Computed values

formula  symmetry  functional  result  experiment
V2SbO6  P4_2/mnm, #136  r2SCAN+U  mass density 5.57 g/cc; energy above the lowest-energy combination of other phases -4 meV atom⁻¹  -
BaGdCuSe3  Cmcm, #63  r2SCAN+rVV10  mass density 6.38 g/cc; energy above the lowest-energy combination of other phases -64 meV atom⁻¹; E_coh 4.96 eV atom⁻¹  -
KFe(CN)3  R-3m, #166  r2SCAN  mass density 2.36 g/cc; energy above the lowest-energy combination of other phases 63 meV atom⁻¹; E_coh 5.50 eV atom⁻¹  -
KMn4AsTe3  Amm2, #38  r2SCAN+rVV10  mass density 4.38 g/cc; energy above the lowest-energy combination of other phases 37 meV atom⁻¹; E_coh 3.46 eV atom⁻¹  -
MgNbF7  Imma  r2SCAN  mass density 2.87 g/cc; E_coh 5.08 eV atom⁻¹  -
FeHf2O5  Cmcm  PBE  mass density 7.45 g/cc; energy above the lowest-energy combination of other phases 121 meV atom⁻¹; E_coh 6.92 eV atom⁻¹  -
Li7Ir3Ga2  P-3m1, #164  r2SCAN  mass density 8.04 g/cc; E_coh 3.47 eV atom⁻¹; Fermi-level density of states 0.22 per eV per atom  -
LiAlB8  Cmmm, #65  PBE  mass density 2.07 g/cc; energy above the lowest-energy combination of other phases 327 meV atom⁻¹; E_coh 5.35 eV atom⁻¹; Fermi-level density of states 0.17 per eV per atom  -
KMnCuAs2  I-4m2, #119  r2SCAN  mass density 4.63 g/cc; energy above the lowest-energy combination of other phases 5 meV atom⁻¹; E_coh 3.20 eV atom⁻¹; Fermi-level density of states 0.32 per eV per atom  -
Y2O2S  Amm2, #38  r2SCAN  mass density 4.53 g/cc; energy above the lowest-energy combination of other phases 98 meV atom⁻¹; E_coh 6.79 eV atom⁻¹  Y2O2S (P-3m1): density 4.9 g/cm³ (Tb-activated phosphor)
Ni2P  Fm-3m, #225  PBE  mass density 6.80 g/cc; energy above the lowest-energy combination of other phases -22 meV atom⁻¹; E_coh 4.84 eV atom⁻¹; Fermi-level density of states 0.83 per eV per atom  Ni2P (hexagonal, P-62m): density 7.33 g/cm³
Pt2TeCl2  Imm2, #44  rev-vdW-DF2  mass density 8.57 g/cc  -